DFT results

one V atom on suspended single-layer 1H-MoSe2 with a vacancy cluster of one Mo plus three nearest-neighbour Se atoms, cut from the top face | HSE06+rVV10 on r2SCAN+rVV10 geometries (remark: the same calculation in r2SCAN+rVV10 missed its lab check) | −ΔE_ads at the most stable site, relative to the free atom: 5.35 eV | relative energy of the permeation transition state (reference: isolated atom): -4.59 eV | relative energy of the deepest site (zero: adatom on pristine sheet): -3.75 eV | relative energy of the pass-through transition state (zero: adatom on pristine sheet): -2.98 eV
one Ga atom on suspended single-layer 1H-WSe2 with one O substituting for Se on the upper side | rev-vdW-DF2 on r2SCAN+rVV10 geometries (remark: the same calculation in r2SCAN+rVV10 missed its lab check) | −ΔE_ads at the most stable site, relative to the free atom: 1.21 eV | relative energy of the permeation transition state (reference: isolated atom): 2.75 eV | relative energy of the deepest site (zero: adatom on pristine sheet): -0.25 eV | relative energy of the pass-through transition state (zero: adatom on pristine sheet): 3.71 eV